Q: What does r2SCAN+rVV10 on r2SCAN geometries give for decohesion at a (111) layer of interstitial hydrogen atoms in Ir (space group Fm3̄m, No. 225) (H coverage 7.82 atoms nm⁻² or 1 per 2 primitive 1×1 cells, no net cell charge, cleavage through a 2.22 Å interlayer gap)?
A: The change in relaxed ideal work of fracture per H atom (energy at the new surface minus that in the bulk, negative if embrittling) is -1.61 eV and the relative shift of the relaxed separation work from the pure-crystal value is -34.2 %.